With HSE06, we obtain for Ba₃Pb₂O₃ (Cmcm) a computed electronic band gap of 0.00 eV.
Calculations on CoNi₃GaGe₃ (Pmn2₁) with r2SCAN yield a computed electronic band gap of 0.00 eV.
With HSEsol, we obtain for BaY2MgAl2Hf2O12 (I-42d) a computed electronic band gap of 6.01 eV.
With r2SCAN, we obtain for NaNdO₂ (I4₁/amd) (remark: 4f levels left out) a computed electronic band gap of 4.04 eV.
With G0W0 with spin-orbit coupling, we obtain for Zn2InSbTe2 (Imm2) a computed electronic band gap of 1.33 eV.
With DD-r2SCANH with spin-orbit coupling, we obtain for thallium(III) chloride (TlCl₃) (Pnnm) a computed electronic band gap of 3.16 eV.
With r2SCAN, we obtain for boron oxide (B₂O₃) (P6₃/m) a computed electronic band gap of 7.24 eV. In the lab, B2O3 (α, hexagonal, P3121) shows a band gap of 9.0 eV.
Calculations on Hf7OsO16 (P1) with HSE06 yield a computed electronic band gap of 2.50 eV.
Calculations on Rb2FeO4 (Pnma) with r2SCAN+U yield a computed electronic band gap of 2.19 eV.
With r2SCAN+rVV10, we obtain for ScInSi₂Se₆ (R3) a computed electronic band gap of 1.71 eV.
Calculations on ZnNiO₂ (R3̄m) with HSE06 yield a computed electronic band gap of 3.31 eV.
Calculations on Ga2AlF7 (Cmcm) with HSE06 yield a computed electronic band gap of 5.01 eV.
With HSE06, we obtain for Pb3Hf5Si8O32 (P-4m2) a computed electronic band gap of 3.11 eV.
With QSGW, we obtain for LaInN₂ (Pna2₁) a computed electronic band gap of 2.87 eV.
Calculations on Ca₄H₅(NH)(NH₂) (Cm) with r2SCAN yield a computed electronic band gap of 1.92 eV.
With HSE06, we obtain for La₅Si₃O₁₃ (P6₃/m) a computed electronic band gap of 0.47 eV.